| crystal | space group | functional | density [g/cm³] | energy above competing phases [meV/atom] | cohesive energy [eV/atom] |
|---|---|---|---|---|---|
| ordered SnSe0.5S0.5 | Pmn21, No. 31 | r2SCAN+rVV10 | 5.59 | 5 | 3.67 |